Computed values

crystal & symmetry & theory & result \\
\hline
tetragonal LaVO$_4$ & I4$_1$/a & r2SCAN with spin–orbit coupling & valence-band spin-splitting energy 0.00 meV; α (VB spin splitting) 0.00 eV Å; conduction-electron spin splitting 0.00 meV; spin-splitting parameter α of the conduction band 0.00 eV Å \\
triclinic C$_{11}$H$_{19}$ClN$_2$Pd & P$\bar{1}$ & r2SCAN with spin–orbit coupling & valence-band spin-splitting energy 0.00 meV; α (VB spin splitting) 0.00 eV Å; conduction-electron spin splitting 0.00 meV; spin-splitting parameter α of the conduction band 0.00 eV Å \\
monoclinic C$_{18}$H$_{13}$FO$_2$ & P2$_1$ & r2SCAN with spin–orbit coupling & valence-band spin-splitting energy 0.00 meV; conduction-electron spin splitting 0.00 meV \\
Ba4SrTe5 & I4/mmm & r2SCAN with spin–orbit coupling & valence-band spin-splitting energy 0.00 meV; α (VB spin splitting) 0.00 eV Å; conduction-electron spin splitting 0.00 meV; spin-splitting parameter α of the conduction band 0.00 eV Å \\
hexagonal LaTa$_7$O$_{19}$ & P$\bar{6}$c2 & r2SCAN with spin–orbit coupling & valence-band spin-splitting energy 0.00 meV; conduction-electron spin splitting 160 meV \\
orthorhombic BeIBr & Ima2 & r2SCAN with spin–orbit coupling & valence-band spin-splitting energy 6 meV; α (VB spin splitting) 0.21 eV Å; conduction-electron spin splitting 1 meV \\
orthorhombic CsTiF$_5$ & Immm & r2SCAN with spin–orbit coupling & valence-band spin-splitting energy 0.00 meV; α (VB spin splitting) 0.00 eV Å; conduction-electron spin splitting 0.00 meV; spin-splitting parameter α of the conduction band 0.00 eV Å \\
triclinic Y$_{12}$SnSi$_4$S$_{28}$ & P1 & r2SCAN with spin–orbit coupling & valence-band spin-splitting energy 7 meV; conduction-electron spin splitting 0.00 meV \\
monoclinic YAuO$_3$ & P2$_1$/m & r2SCAN with spin–orbit coupling & valence-band spin-splitting energy 0.00 meV; α (VB spin splitting) 0.00 eV Å; conduction-electron spin splitting 0.00 meV; spin-splitting parameter α of the conduction band 0.00 eV Å \\
monoclinic RbMgScSe₃ (rubidium magnesium scandium selenide) & P2₁/m, No. 11 & r2SCAN with spin–orbit coupling & valence-band spin-splitting energy 0.00 meV; α (VB spin splitting) 0.00 eV Å; conduction-electron spin splitting 0.00 meV; spin-splitting parameter α of the conduction band 0.00 eV Å \\
Sc(NH3)Br3 & P-1 & r2SCAN with spin–orbit coupling & valence-band spin-splitting energy 0.00 meV; α (VB spin splitting) 0.00 eV Å; conduction-electron spin splitting 0.00 meV; spin-splitting parameter α of the conduction band 0.00 eV Å \\
orthorhombic La$_2$MgZnS$_5$ & Cmc2$_1$ & r2SCAN with spin–orbit coupling & valence-band spin-splitting energy 0.00 meV; conduction-electron spin splitting 0.00 meV \\